DFT results

GGA-PBEsol gives Co3Pd (Imm2) (spins ferromagnetic) a theoretical band gap of 0.00 eV.

HSE06@PBE gives iridium lead oxide (Ir2Pb2O7) (Fd-3m) a theoretical band gap of 0.48 eV.

r²SCAN predicts that trigonal Te has a theoretical band gap of 0.49 eV. Experimentally, it has a band gap of 0.33 eV (298 K).

LDA predicts that copper scandium aluminum oxide (Cu2ScAlO4) (P2/m) has a theoretical band gap of 1.99 eV.